TPSS gives the Ge2Si(100) surface (Pmn21) (slab thickness 6.0 Å, H-passivated) a conduction band minimum below the vacuum level of 3.17 eV.
LAK predicts that the ZnCdSeTe(11-20) surface (P3m1) (thickness t = 4.3 Å) has a conduction band minimum below the vacuum level of 3.11 eV.
HSE06@PBE gives the GeSiO4(100) surface (P-421m) (thickness t = 4.3 Å) a conduction band minimum below the vacuum level of 5.12 eV.
LDA gives an ultrathin sheet of GeBi2Te4 (R-3m) (1L nanosheet) a conduction band minimum below the vacuum level of 4.36 eV.
Experimentally, InCuSe2 (chalcopyrite, I-42d) has an electron affinity of 4.58 eV (300 K). GGA-PBE gives the InCuSe2(100) surface (Pmn21) (thickness t = 4.1 Å) a conduction band minimum below the vacuum level of 4.42 eV.
LDA gives the AlGa2P3(11-20) surface (P3m1) (thickness t = 3.9 Å) a conduction band minimum below the vacuum level of 3.97 eV.
In the lab, KCl (Fm-3m) shows an electron affinity of 0.413 eV. LDA gives the (110) surface of rock-salt KCl (Fm-3m) (13.3 Å film) a conduction band minimum below the vacuum level of 1.09 eV.
Experimentally, CdS (P63mc) has an electron affinity of 4.5 eV. r²SCAN predicts that the (11-20) surface of wurtzite CdS (P63mc) (10.3 Å film) has a conduction band minimum below the vacuum level of 4.15 eV.